monoclinic MnBaBr6 in C2/c | r²SCAN+U+rVV10 | field gradient Vzz (Ba): -3.07 ×10²¹ V/m² | field gradient's asymmetry (Ba): 0.73 | quadrupole coupling size (Ba): 17.5 MHz | highest NQR line (Ba): 9.51 MHz | field gradient Vzz (Mn): -1.17 ×10²¹ V/m² | field gradient's asymmetry (Mn): 0.45
orthorhombic Pd3La3Ge in Imm2 | r²SCAN | volume: 24.8 Å³ per atom
orthorhombic Zn2Sm in Imma | r²SCAN | unscreened plasma energy of free electrons: 3.92 eV | least unscreened plasma energy over polarisations: 3.42 eV | lowest plasmon: 12.88 eV | plasmonic quality −ε1/ε2 at 633 nm: 0.36 | sunlight absorbed by an opaque piece: 41 % | daylight through a 10 nm film: 33 %
tetragonal ZnNi6Ti in P4/mmm | r²SCAN | elastic constant (C11): 351 GPa | elastic constant (C12): 88.6 GPa | elastic constant (C13): 168 GPa | elastic constant (C33): 280 GPa | elastic constant (C44): 136 GPa | elastic constant (C66): 59.2 GPa
tetragonal IrNiCr2 in P4/mmm | r²SCAN | colour CIELAB (L*): 84 | colour CIELAB (a*): -5 | colour CIELAB (b*): -1 | colour CIELAB (C*): 6
monoclinic AlRh2Ti6 in C2/m | r²SCAN | resistivity times mean free path along worst axis: 23.3 ×10⁻¹⁶ Ω m² | spin polarisation of current: -3 %
orthorhombic AuMgBa2 in Amm2 | r²SCAN | interband ε2 (0.5 eV): 77 | interband ε2 (0.75 eV): 53 | interband ε2 (1 eV): 31 | interband ε2 (1.25 eV): 27 | interband ε2 (1.5 eV): 17 | interband ε2 (2 eV): 5.8
triclinic C9H11NO6S in P-1 | r²SCAN+rVV10 | elastic constant (C11): 28.7 GPa | elastic constant (C12): 8.0 GPa | elastic constant (C13): 9.2 GPa | elastic constant (C22): 23.2 GPa | elastic constant (C23): 17.4 GPa | elastic constant (C33): 38.5 GPa
usovite (Al2MgCaBa2F14) | HSE | theoretical least direct gap: 9.75 eV | theoretical band gap with spin-orbit coupling: 9.75 eV
monoclinic Cr2Tl2TeS6 in C2/m | r²SCAN | other spins edge below the valence band top: 0.70 eV | other spins edge above the conduction band bottom: 0.23 eV
hexagonal Pt3Mg2Y3 in P63/mcm | r²SCAN | elastic constant (C11): 128 GPa | elastic constant (C12): 64.5 GPa | elastic constant (C13): 52.2 GPa | elastic constant (C33): 129 GPa | elastic constant (C44): 20.0 GPa
trigonal ordered Hf0.5Zr0.5Sb0.5P0.5 in P-3m1 | r²SCAN | resistivity times mean free path along worst axis: 51.6 ×10⁻¹⁶ Ω m²
monoclinic Re3S4Br in P21/c | r²SCAN | volume: 24.0 Å³ per atom
trigonal RhBiTeO6 in P-31c | r²SCAN shifted to the HSE06 gap | refractive index at long wavelengths: 2.31 | electronic permittivity: 5.35 | refractive index at 589 nm: 2.43 | birefringence at long wavelengths: 0.111 | birefringence at 589 nm: 0.133 | onset of direct absorption at 1 per μm: 2.74 eV
monoclinic RuCa2Si2 in C2/m | r²SCAN | interband ε2 (0.5 eV): 34 | interband ε2 (0.75 eV): 23 | interband ε2 (1 eV): 15 | interband ε2 (1.25 eV): 13 | interband ε2 (1.5 eV): 14 | interband ε2 (2 eV): 12
tetragonal GaRhMg2Sr in P4/mmm | r²SCAN | elastic constant (C11): 133 GPa | elastic constant (C12): 8.9 GPa | elastic constant (C13): 12.6 GPa | elastic constant (C33): 183 GPa | elastic constant (C44): 11.7 GPa | elastic constant (C66): 8.1 GPa